Simulation summary

PBEsol run on SSeZr, nanosheet, biaxially strained in plane by +2% finished: mean distance to the nearest neighbour = 2.605 Å, height between the outermost atoms = 2.955 Å, shortest distance from Se to its first shell of neighbours = 2.699 Å, longest distance from Se to its first shell of neighbours = 2.699 Å
PBEsol run on Te2V, nanosheet finished: mean distance to the nearest neighbour = 2.666 Å, height between the outermost atoms = 3.487 Å, lattice constant a = 3.492 Å, mean distance from the Te site to its 3 nearest neighbours = 2.666 Å
r2SCAN run on MoN2W [Cc, no. 9], -3% biaxial strain in (001), no Poisson relaxation finished: mean distance to the nearest neighbour = 2.125 Å, shortest distance from N to its first shell of neighbours = 2.116 Å, longest distance from N to its first shell of neighbours = 2.198 Å
PBE run on O4SiTi [Cmmm, no. 65], +2% strain along [001], no Poisson relaxation finished: mean distance to the nearest neighbour = 1.854 Å, shortest distance from Si to its first shell of neighbours = 1.831 Å, longest distance from Si to its first shell of neighbours = 1.842 Å
LDA run on FeMn3Si4 [R3, no. 146], +4.5% [0001]/[11-20] shear strain finished: mean distance to the nearest neighbour = 2.243 Å, shortest distance from Mn to its first shell of neighbours = 2.231 Å, longest distance from Mn to its first shell of neighbours = 2.781 Å
LDA run on In2PSb [Cm, no. 8], -1.5% biaxial strain in (001), no Poisson relaxation finished: mean distance to the nearest neighbour = 2.651 Å, shortest distance from P to its first shell of neighbours = 2.628 Å, longest distance from P to its first shell of neighbours = 2.758 Å
r2SCAN run on GeSi3Ti2 [Aem2, no. 39], fixed W2GeSi3 cell finished: mean distance to the nearest neighbour = 2.594 Å, mean distance from the Ti site to its 10 nearest neighbours = 2.643 Å
PBEsol run on MoW [Cmmm, no. 65], +2% biaxial strain in (100), no Poisson relaxation finished: mean distance to the nearest neighbour = 2.757 Å, shortest distance from W to its first shell of neighbours = 2.757 Å, longest distance from W to its first shell of neighbours = 2.762 Å
PBE run on NbFe2Al [Fm-3m], on the lattice of VFe2Al finished: mean distance to the nearest neighbour = 2.469 Å, mean distance from the Nb site to its 8 nearest neighbours = 2.469 Å
PBEsol run on layered perovskite Sr2MoO4 [I4/mmm], +4.5% shear strain between [001] and [100] finished: mean distance to the nearest neighbour = 2.120 Å, shortest distance from Mo to its first shell of neighbours = 1.939 Å, longest distance from Mo to its first shell of neighbours = 2.099 Å
PBE+D3(BJ) run on VWSSe3 [P3m1], on the lattice of TaWSSe3 finished: mean distance to the nearest neighbour = 2.483 Å, mean distance from the V site to its 6 nearest neighbours = 2.491 Å
rev-vdW-DF2 run on Ge2MgTe5Ti [P3m1, no. 156], +0.75% [1-100]/[0001] shear strain finished: mean distance to the nearest neighbour = 2.810 Å, shortest distance from Ge to its first shell of neighbours = 2.826 Å, longest distance from Ge to its first shell of neighbours = 3.189 Å
PBE run on BiGeMg10 [C2, no. 5], +2.4% biaxial strain in (001), no Poisson relaxation finished: mean distance to the nearest neighbour = 3.110 Å, shortest distance from Bi to its first shell of neighbours = 3.252 Å, longest distance from Bi to its first shell of neighbours = 3.343 Å
PBEsol run on Ga2InSb3 [C2221, no. 20] finished: mean distance to the nearest neighbour = 2.679 Å, lattice constant a = 6.261 Å, lattice constant b = 18.73 Å, lattice constant c = 6.246 Å, mean distance from the Sb site to its 4 nearest neighbours = 2.708 Å
PBEsol run on Li4H4SeSO10 [P1], +1% uniaxial strain along [100], other dimensions held finished: mean distance to the nearest neighbour = 1.470 Å, shortest distance from Li to its first shell of neighbours = 1.923 Å, longest distance from Li to its first shell of neighbours = 1.993 Å
PBEsol run on Al7InN8 [Cm, no. 8], fixed GaAl7N8 cell finished: mean distance to the nearest neighbour = 1.877 Å, mean distance from the In site to its 4 nearest neighbours = 2.076 Å